Simulation summary

rev-vdW-DF2 predicts that a (11-21)-oriented surface of Al3Ni2 (#164) (outer planes as cut: Ni/Al/Al/Ni at depths of 0.0/0.4/0.9/1.3 Å, axes: 4.0 × 4.0 × 4.9 Å) (remark: not checked against measurements) has a work function φ of 4.39 eV. rev-vdW-DF2 gives a (10-10)-oriented surface of Ti5Si3 (#193) (outer planes as cut: Ti2/Ti2Si2/Ti2/Ti2 at depths of 0.0/1.6/3.2/3.8 Å) (remark: not checked against measurements) a work function φ of 4.04 eV. In experiments on Ti5Si3 (P63/mcm), the work function is 3.71 eV. PBEsol gives a coherently strained 2 ML Pt overlayer on Ir(111) (remark: the added element's arrangement is assumed) a work function φ of 5.82 eV. LDA on rescaled PBEsol geometries predicts that the (335) surface of TiN (Fm-3m) (unreconstructed, vicinal to N-ended (111), lowest-energy edge termination in PBEsol at midway chemical potentials, whose least coordinated atom is N with 3 neighbours, with 0.33 fewer N atoms per period than the crystal and its terraces would have) (remark: not checked against measurements) has a work function φ of 6.01 eV. Experiment gives TiN (Fm-3m) a work function of 4.6 eV. PBEsol gives the (221) surface of Al3Sc (L12 structure, unreconstructed, vicinal to (111), second lowest-energy edge termination in PBEsol at midway chemical potentials, whose least coordinated atom is Al with 7 neighbours, with 0.33 fewer Sc atoms per period than the crystal and its terraces would have) (remark: not checked against measurements) a work function φ of 4.16 eV. RPBE gives Rh(111) with Zn in a quarter of its top layer (remark: the added element's arrangement is assumed) a work function φ of 4.78 eV. rev-vdW-DF2 predicts that a (111)-oriented surface of TiSi (#62) (outer planes as cut: Ti/Ti/Si/Ti at depths of 0.0/0.3/0.5/0.7 Å, axes: 6.5 × 3.6 × 5.0 Å) (remark: not checked against measurements) has a work function φ of 3.65 eV. optB88-vdW//rev-vdW-DF2 gives a (101)-oriented surface of NiSi (#62) (outer planes as cut: Si/Si/Ni2/Ni at depths of 0.0/0.6/0.8/2.2 Å, axes: 5.2 × 3.4 × 5.6 Å) (remark: not checked against measurements) a work function φ of 5.14 eV. Measurements on NiSi (Pnma) find a work function of 4.82 eV. PBEsol predicts that a coherently strained 2 ML Nb overlayer on W(110) (remark: the added element's arrangement is assumed) has a work function φ of 4.75 eV. LDA on rescaled PBEsol geometries gives a (211)-oriented surface of Mo (#229) (non-reconstructed) (remark: not checked against measurements) a work function φ of 4.39 eV. Experiment gives it a work function of 4.6 eV (bcc, single crystal, (211) face, clean surface, relative to the tip's average work function, probe-hole field emission microscopy). RPBE//rev-vdW-DF2 predicts that a (211)-oriented surface of Al3Nb (#139) (outer planes as cut: Al/Nb/Al/Al at depths of 0.0/0.4/0.8/1.3 Å, axes: 3.8 × 3.8 × 8.6 Å) (remark: not checked against measurements) has a work function φ of 3.82 eV. rev-vdW-DF2 predicts that a (011)-oriented surface of PtSi (#62) (outer planes as cut: Si2/Pt2/Pt2/Si2 at depths of 0.0/0.9/1.2/2.1 Å, axes: 5.7 × 3.6 × 6.0 Å) (remark: not checked against measurements) has a work function φ of 5.07 eV. As measured, PtSi (Pnma) has a work function of 5.4 eV (approximate mid-value of reported values). RPBE on r2SCAN+rVV10 geometries gives bare θ-TaN(0001), ending in Ta a work function φ of 4.93 eV. RPBE//rev-vdW-DF2 predicts that a (112)-oriented surface of Al2Cu (#140) (outer planes as cut: Al2Cu2/Al/Al/Al2Cu2 at depths of 0.0/0.7/1.4/2.1 Å, axes: 6.0 × 6.0 × 4.9 Å) (remark: not checked against measurements) has a work function φ of 4.41 eV. optB88-vdW//rev-vdW-DF2 predicts that a (100)-oriented surface of CoSi2 (#225) (outer planes as cut: Si2/Co/Si2/Co at depths of 0.0/1.3/2.7/4.0 Å) (remark: not checked against measurements) has a work function φ of 4.96 eV. Experiment gives CoSi2 (Fm-3m) a work function of 4.4 eV (approximate mid-value of reported values). r2SCAN+rVV10//rev-vdW-DF2 gives a (310)-oriented surface of AlCu (#12) (outer planes as cut: Al/Al/Al/Cu at depths of 0.0/0.1/0.2/0.5 Å, axes: 12.1 × 4.1 × 6.9 Å) (remark: not checked against measurements) a work function φ of 4.56 eV.